hydroxylated α-cristobalite SiO2(101) (single silanols, 4.9 OH/nm²), band of the O-H stretch of OH bonded to Ru (one mode per cell) at the reacting site after the step O-Ru(C5H5)* + H2O → O-Ru(OH)* + CpH (earlier: RuCp2 binds at O-H and loses Cp as CpH), 1.6 nm² surface cell; rev-vdW-DF2 (remark: the product may have lower forms); bond length averaged over the stretching bonds: 0.977 Å